HSE06-D3(BJ)//r2SCAN+rVV10 gives the reaction Cr* + 3 F* + 2 Ga(NMe2)3(g) → Cr vacancy + CrF(NMe2)2(g) + 2 GaF(NMe2)2(g) at a top Cr atom (originally bonded to 5 F) on CrF$_{3}$(01-12) at its fivefold site (periodic surface cell, 1.27 nm² in area) (remark: r2SCAN+rVV10 missed its lab check on which materials etch; includes a rearrangement of the surface) an overall reaction energy per atom removed of 5.35 eV.

r2SCAN+rVV10 gives the etch reaction NiF2(s) + 2 HBr(g) → NiBr2(g) + 2 HF(g) of bulk solid NiF$_{2}$ [P42/mnm] an overall reaction energy per atom removed of 2.08 eV.

rev-vdW-DF2//r2SCAN+rVV10 predicts that the reaction Zr* + 4 F* + 3 Htfac(g) → Zr vacancy + ZrF(tfac)3(g) + 3 HF(g) (tfac = trifluoroacetylacetonate) at a top Zr atom (originally bonded to 6 F; already out on the surface, 6.4 Å from its lattice site) on fluorinated monoclinic ZrO2(-111), with 18.0 F per nm² (in a rebuilt form of the surface, 1.33 nm² cell) (remark: r2SCAN+rVV10 missed its lab check on which materials etch; the surface has many rebuilt forms, and lower ones may exist; the surface is metastable, as it has a lower form) has an overall reaction energy per atom removed of 1.99 eV.

RPBE//r2SCAN+rVV10 gives the reaction Ga* + 3 F* + 2 iPrOH(g) → Ga vacancy + GaF(OiPr)2(g) + 2 HF(g) at a top Ga atom (originally bonded to 5 F) on GaF$_{3}$(01-12) at its fivefold site (periodic surface cell, 2.01 nm² in area) (remark: r2SCAN+rVV10 missed its lab check on which materials etch) an overall reaction energy per atom removed of 2.88 eV.

rev-vdW-DF2//r2SCAN+rVV10 gives the etch reaction FeF3(s) + HCl(g) → FeF2Cl(g) + HF(g) of bulk FeF3 [R-3c] (remark: only r2SCAN+rVV10 has a lab check's verdict) an overall reaction energy per atom removed of 1.93 eV.

ωB97M-V//r2SCAN+rVV10 gives the reaction Zr* + 4 F* + SiI4(g) → Zr vacancy + ZrF3I(g) + SiFI3(g) at a top Zr atom (originally bonded to 6 F) on amorphous ZrF4 (1.39 nm² cell) (remark: r2SCAN+rVV10 missed its lab check on which materials etch; one site of one small amorphous model) an overall reaction energy per atom removed of 2.75 eV.

RPBE//r2SCAN+rVV10 gives the etch reaction CoCl2(s) + 2 H2O(g) → Co(OH)2(g) + 2 HCl(g) of bulk CoCl2 [R-3m] (remark: only r2SCAN+rVV10 has a lab check's verdict) an overall reaction energy per atom removed of 2.35 eV.

ωB97M-V//r2SCAN+rVV10 predicts that the reaction Y* + 3 F* + 3 Al(CH3)3(g) → Y(CH3)3(g) + 3 AlF(CH3)2(g) at the added Y atom (originally bonded to 6 F) on (010) YF$_{3}$ with one additional YF$_{3}$ unit (periodic surface cell, 1.66 nm² in area) (remark: r2SCAN+rVV10 missed its lab check on which materials etch) has an overall reaction energy per atom removed of 5.27 eV.